Computed values

freestanding ZrO2 membrane with (001) faces and 6 cation layers, derived from the tetragonal P42/nmc polymorph, indexed on a 3.6 × 3.6 × 5.2 Å cell, in-plane lattice relaxed, with areas as cut, bare by HSE06 on r²SCAN+rVV10 geometries (remark: not checked against measurements; the film left that phase as it relaxed, and what it became depends on the search; the k-mesh can miss a band edge) -> ionisation energy (mean of both faces) 9.08 eV, electron affinity (mean of both faces) 3.53 eV, calculated band gap (counting any surface states) 5.5 eV
a free-standing (001) film of 6 cation layers cut from monoclinic (P21/c) HfO2, with 1 × (O replaced by 2 Cl) on each face per 26 Å² cell by one-shot HSE06 on r²SCAN+rVV10 orbitals and geometries (remark: not checked against measurements; the k-mesh can miss a band edge) -> ionisation energy (mean of both faces) 9.03 eV, electron affinity (mean of both faces) 3.36 eV, calculated band gap (counting any surface states) 5.7 eV
free-standing Hf0.5Zr0.5O2 slab (parent phase: polar orthorhombic Pca21, orientation: (100), cation layers: 6), polar axis c, Hf and Zr in alternate planes, with 3 H2O taken up on each face per 26 Å² cell by r²SCAN+rVV10 (remark: the same calculation in HSE06 missed its lab check; some molecules are loosely bound and turn easily; sensitive to the arrangement of H; the k-mesh can miss a band edge) -> ionisation energy (from the bulk band edge, polarization's positive face) 5.25 eV, ionisation energy (from the bulk band edge, polarization's negative face) 6.55 eV